Relaxed structures from a DFT study of Ti on Hf's site next to interstitial O in HfO2 (Pca21); at a 3-fold site of O

They can include metastable forms, forms that only their symmetry keeps from distorting, and reference structures, such as a clean host or a free molecule. Many lattices were held, and may come from another functional. Learned potentials proposed many of the starting structures, and made any amorphous part.

A supercell with the defect (31 Hf, 65 O and 1 Ti atoms), relaxed in r2SCAN:
97
Lattice="10.4922 0 0 0 5.0301 10.1176 5.2461 -10.0602 0" pbc="T T T"
Hf 5.432 -8.871 0.004
Hf 8.052 -6.196 0.025
Hf 5.416 -3.869 0.01
Hf 10.679 -3.879 0.012
Hf 2.802 -1.182 0.034
O 11.926 -5.236 1.246
O 6.641 -0.246 1.211
O 9.284 0.165 1.23
O 6.641 -5.232 1.283
O 4.028 -4.832 1.3
O 9.297 -4.843 1.279
O 1.409 -0.169 1.269
O 4.037 0.206 1.269
O 11.205 -7.903 1.698
O 13.892 -7.249 1.697
O 8.575 -7.189 1.836
O 5.925 -2.867 1.834
O 11.216 -2.826 1.77
O 8.567 -2.159 1.821
O 5.937 -7.886 1.854
O 3.321 -2.138 1.862
Hf 7.728 1.128 2.364
Hf 10.37 -6.23 2.545
Hf 7.686 -3.853 2.53
Hf 5.074 -1.157 2.536
Hf 10.333 -1.176 2.515
Hf 2.448 1.185 2.53
Hf 5.039 -6.189 2.567
Hf 12.92 -3.87 2.568
O 12.568 -7.328 3.746
O 11.521 -4.987 3.678
O 6.42 -5.195 3.81
O 9 -4.844 3.817
O 1.202 -0.181 3.791
O 6.457 0.006 3.776
O 3.818 0.202 3.815
O 9.06 0.271 3.77
O 3.773 -4.868 3.86
O 7.137 -2.799 4.322
O 9.774 -2.124 4.329
O 7.164 -7.888 4.355
O 9.839 -7.198 4.365
O 12.402 -2.822 4.361
O 4.56 -2.131 4.36
O 15.042 -7.146 4.486
Hf 8.029 -1.121 5.034
Hf 8.032 -6.196 5.067
Hf 5.411 -3.836 5.063
Hf 10.624 -3.832 5.059
Hf 2.771 -1.174 5.059
Hf 10.666 1.166 5.067
O 7.146 2.252 5.092
Hf 5.302 1.144 5.152
Ti 13.473 -6.206 5.258
O 11.966 -5.259 6.228
O 6.676 -5.217 6.332
O 9.291 -4.854 6.336
O 14.553 -4.873 6.328
O 6.612 -0.233 6.321
O 11.87 -0.204 6.321
O 9.247 0.212 6.318
O 3.98 0.17 6.358
O 8.571 -2.166 6.832
O 5.948 -2.894 6.896
O 11.194 -2.89 6.899
O 3.336 -2.191 6.861
O 0.701 2.148 6.895
O 3.328 2.841 6.864
O 8.582 2.925 7.005
O 5.858 2.052 7.076
Hf 10.321 -6.225 7.599
Hf 15.622 -6.202 7.628
Hf 7.72 -3.853 7.597
Hf 12.951 -3.889 7.555
Hf 5.08 -1.194 7.601
Hf 10.309 -1.18 7.581
Hf 2.437 1.163 7.607
Hf 7.683 1.151 7.605
O 11.739 -5.254 8.801
O 14.363 -4.828 8.842
O 11.712 -0.209 8.843
O 6.492 -5.215 8.873
O 9.095 -4.86 8.852
O 6.487 -0.22 8.863
O 3.852 0.192 8.869
O 9.096 0.188 8.853
O 7.188 -2.867 9.423
O 12.433 -2.893 9.377
O 4.569 -2.164 9.381
O 9.778 -2.181 9.372
O 1.94 2.16 9.402
O 4.557 2.879 9.449
O 9.829 2.864 9.43
O 7.198 2.116 9.455
Hf 10.664 -3.874 10.068
Hf 13.294 -1.187 10.1
Hf 8.067 3.825 10.079

A supercell with the defect (31 Hf, 65 O and 1 Ti atoms), relaxed in HSE06:
97
Lattice="10.4922 0 0 0 5.0301 10.1176 5.2461 -10.0602 0" pbc="T T T"
Hf 5.432 -8.865 0.014
Hf 8.051 -6.199 0.031
Hf 5.416 -3.867 0.02
Hf 10.68 -3.876 0.019
Hf 2.799 -1.185 0.045
O 11.94 -5.224 1.244
O 6.656 -0.23 1.213
O 9.292 0.16 1.238
O 6.656 -5.218 1.286
O 9.308 -4.852 1.28
O 4.041 -4.842 1.307
O 1.42 -0.156 1.274
O 4.049 0.196 1.274
O 11.218 -7.89 1.689
O 13.902 -7.26 1.686
O 5.947 -7.872 1.843
O 8.583 -7.201 1.821
O 5.935 -2.852 1.82
O 11.226 -2.81 1.753
O 8.577 -2.169 1.809
O 3.33 -2.146 1.851
Hf 7.73 1.134 2.373
Hf 10.365 -6.232 2.547
Hf 7.685 -3.847 2.54
Hf 5.073 -1.159 2.543
Hf 10.334 -1.18 2.523
Hf 2.448 1.19 2.54
Hf 5.038 -6.192 2.578
Hf 12.918 -3.867 2.576
O 11.49 -4.96 3.658
O 12.564 -7.31 3.752
O 6.402 -5.179 3.813
O 8.979 -4.857 3.821
O 1.19 -0.169 3.795
O 6.443 0.019 3.778
O 3.807 0.192 3.822
O 9.047 0.257 3.775
O 3.754 -4.881 3.869
O 7.158 -7.877 4.344
O 9.833 -7.21 4.35
O 7.128 -2.786 4.312
O 12.392 -2.808 4.346
O 4.552 -2.143 4.347
O 9.766 -2.136 4.317
O 15.041 -7.157 4.472
Hf 8.032 -1.126 5.044
Hf 8.032 -6.201 5.077
Hf 5.411 -3.831 5.073
Hf 10.625 -3.83 5.064
Hf 2.771 -1.18 5.067
Hf 10.667 1.169 5.076
O 7.141 2.273 5.067
Hf 5.302 1.148 5.162
Ti 13.487 -6.214 5.267
O 11.998 -5.243 6.21
O 6.694 -5.207 6.338
O 9.311 -4.869 6.342
O 14.575 -4.893 6.332
O 6.625 -0.223 6.325
O 11.883 -0.196 6.325
O 9.26 0.198 6.323
O 3.992 0.158 6.364
O 3.351 -2.208 6.844
O 8.583 -2.18 6.821
O 5.96 -2.882 6.885
O 11.207 -2.88 6.887
O 0.713 2.157 6.885
O 3.339 2.825 6.852
O 8.596 2.909 6.983
O 5.868 2.061 7.065
Hf 10.317 -6.237 7.614
Hf 15.625 -6.209 7.64
Hf 7.722 -3.85 7.607
Hf 12.954 -3.888 7.558
Hf 5.083 -1.198 7.609
Hf 10.313 -1.186 7.589
Hf 2.439 1.163 7.615
Hf 7.683 1.154 7.615
O 11.726 -5.243 8.798
O 14.35 -4.843 8.847
O 11.701 -0.198 8.845
O 6.479 -5.203 8.879
O 9.082 -4.87 8.859
O 6.475 -0.209 8.868
O 3.84 0.18 8.875
O 9.084 0.175 8.857
O 7.177 -2.856 9.412
O 12.424 -2.882 9.363
O 4.56 -2.176 9.367
O 9.77 -2.192 9.361
O 7.188 2.129 9.441
O 1.93 2.173 9.387
O 4.546 2.867 9.439
O 9.818 2.852 9.419
Hf 10.665 -3.87 10.075
Hf 13.293 -1.194 10.108
Hf 8.067 3.821 10.088

A supercell with the defect (31 Hf, 65 O and 1 Ti atoms), relaxed in PBEsol:
97
Lattice="10.4922 0 0 0 5.0301 10.1176 5.2461 -10.0602 0" pbc="T T T"
Hf 5.435 -8.873 0
Hf 8.054 -6.197 0.023
Hf 5.417 -3.87 0.007
Hf 10.679 -3.881 0.01
Hf 2.805 -1.182 0.032
O 6.638 -0.251 1.215
O 9.284 0.165 1.232
O 6.639 -5.235 1.287
O 11.925 -5.237 1.251
O 4.026 -4.831 1.303
O 9.296 -4.842 1.283
O 1.407 -0.171 1.273
O 4.036 0.207 1.274
O 11.206 -7.906 1.696
O 13.891 -7.246 1.702
O 8.576 -7.187 1.834
O 5.925 -2.87 1.831
O 11.216 -2.829 1.769
O 8.568 -2.157 1.818
O 5.936 -7.888 1.85
O 3.322 -2.137 1.86
Hf 7.727 1.125 2.361
Hf 10.372 -6.231 2.544
Hf 7.686 -3.854 2.527
Hf 5.074 -1.157 2.535
Hf 10.334 -1.176 2.513
Hf 2.447 1.184 2.528
Hf 5.04 -6.187 2.565
Hf 12.921 -3.872 2.566
O 12.567 -7.328 3.742
O 11.529 -4.994 3.687
O 6.427 -5.199 3.814
O 9.006 -4.839 3.821
O 1.204 -0.184 3.795
O 6.46 0.01 3.782
O 3.818 0.204 3.82
O 9.061 0.274 3.774
O 3.781 -4.864 3.863
O 7.135 -2.799 4.317
O 9.774 -2.12 4.328
O 7.161 -7.889 4.352
O 9.834 -7.198 4.359
O 12.401 -2.825 4.36
O 4.56 -2.128 4.36
O 15.04 -7.143 4.485
Hf 8.029 -1.12 5.03
Hf 8.033 -6.195 5.063
Hf 5.411 -3.838 5.059
Hf 10.624 -3.831 5.058
Hf 2.771 -1.174 5.058
Hf 10.667 1.165 5.064
O 7.125 2.276 5.089
Hf 5.299 1.143 5.153
Ti 13.477 -6.204 5.255
O 11.958 -5.257 6.239
O 6.673 -5.218 6.335
O 9.286 -4.851 6.34
O 14.549 -4.869 6.332
O 6.612 -0.235 6.326
O 11.868 -0.204 6.326
O 9.245 0.213 6.322
O 3.978 0.17 6.365
O 8.569 -2.164 6.828
O 5.947 -2.896 6.893
O 11.194 -2.889 6.899
O 3.335 -2.19 6.86
O 0.7 2.147 6.893
O 3.331 2.841 6.859
O 8.582 2.924 6.997
O 5.86 2.051 7.072
Hf 10.322 -6.221 7.594
Hf 15.619 -6.2 7.624
Hf 7.718 -3.854 7.594
Hf 12.949 -3.891 7.553
Hf 5.078 -1.195 7.6
Hf 10.306 -1.179 7.579
Hf 7.682 1.149 7.603
Hf 2.435 1.164 7.605
O 11.741 -5.256 8.809
O 14.364 -4.828 8.846
O 11.713 -0.211 8.848
O 6.493 -5.218 8.876
O 9.096 -4.86 8.854
O 6.488 -0.222 8.868
O 3.852 0.192 8.873
O 9.097 0.188 8.858
O 7.188 -2.869 9.42
O 12.433 -2.896 9.378
O 4.568 -2.163 9.381
O 9.777 -2.181 9.369
O 1.939 2.157 9.401
O 4.558 2.879 9.444
O 9.828 2.864 9.426
O 7.198 2.114 9.451
Hf 10.665 -3.876 10.066
Hf 13.294 -1.188 10.099
Hf 8.068 3.826 10.077

A supercell with the defect (31 Hf, 65 O and 1 Ti atoms), relaxed in RPBE:
97
Lattice="10.4922 0 0 0 5.0301 10.1176 5.2461 -10.0602 0" pbc="T T T"
Hf 8.053 -6.194 0.015
Hf 10.678 -3.881 0
Hf 2.805 -1.178 0.021
O 11.907 -5.254 1.248
O 6.622 -0.268 1.206
O 9.273 0.171 1.216
O 6.619 -5.253 1.276
O 4.007 -4.818 1.29
O 9.279 -4.827 1.273
O 1.393 -0.187 1.261
O 4.019 0.221 1.262
O 11.185 -7.922 1.718
O 13.881 -7.237 1.704
O 11.195 -2.852 1.797
O 8.549 -2.139 1.841
O 5.919 -7.908 1.875
O 8.56 -7.167 1.86
O 5.906 -2.892 1.857
O 3.303 -2.12 1.882
Hf 7.725 1.121 2.348
Hf 10.372 -6.223 2.54
Hf 7.686 -3.858 2.515
Hf 5.074 -1.156 2.527
Hf 10.332 -1.174 2.507
Hf 2.447 1.181 2.519
Hf 5.038 -6.188 2.558
Hf 12.922 -3.873 2.556
O 11.573 -5.033 3.71
O 12.586 -7.354 3.752
O 6.447 -5.216 3.801
O 3.798 -4.851 3.847
O 9.032 -4.825 3.806
O 1.218 -0.196 3.785
O 6.475 -0.011 3.772
O 3.834 0.218 3.805
O 9.076 0.29 3.76
O 7.154 -2.82 4.337
O 9.852 -7.179 4.388
O 12.418 -2.845 4.383
O 4.577 -2.109 4.384
O 9.791 -2.103 4.351
O 1.932 2.153 4.376
O 15.053 -7.117 4.517
Hf 5.413 -3.842 5.046
Hf 10.628 -3.836 5.049
Hf 2.769 -1.168 5.049
Hf 8.027 -1.116 5.02
Hf 8.035 -6.191 5.052
Hf 5.303 1.141 5.141
Hf 10.662 1.169 5.055
O 7.169 2.23 5.11
Ti 13.45 -6.183 5.242
O 11.933 -5.279 6.242
O 6.654 -5.23 6.32
O 9.269 -4.835 6.326
O 14.523 -4.844 6.316
O 6.598 -0.247 6.314
O 11.852 -0.216 6.315
O 3.962 0.188 6.348
O 9.23 0.229 6.311
O 8.549 -2.145 6.85
O 5.927 -2.913 6.911
O 11.173 -2.909 6.919
O 3.311 -2.164 6.886
O 11.169 2.13 6.919
O 3.307 2.867 6.886
O 8.552 2.955 7.035
O 5.838 2.034 7.095
Hf 10.324 -6.216 7.583
Hf 15.613 -6.194 7.608
Hf 7.716 -3.855 7.584
Hf 12.947 -3.887 7.551
Hf 5.077 -1.191 7.589
Hf 10.304 -1.176 7.57
Hf 2.433 1.166 7.598
Hf 7.684 1.153 7.596
O 11.754 -5.27 8.803
O 9.11 -4.845 8.84
O 14.381 -4.807 8.834
O 11.725 -0.226 8.839
O 9.112 0.205 8.846
O 6.507 -5.234 8.862
O 6.503 -0.237 8.855
O 3.866 0.208 8.859
O 7.205 -2.889 9.442
O 12.447 -2.912 9.4
O 9.791 -2.162 9.389
O 4.586 -2.143 9.398
O 1.958 2.136 9.429
O 9.846 2.884 9.446
O 7.216 2.092 9.48
O 4.576 2.9 9.469
Hf 10.662 -3.877 10.06
Hf 5.434 -3.845 10.108
Hf 13.296 -1.182 10.088
Hf 5.415 1.158 10.115
Hf 8.068 3.827 10.065
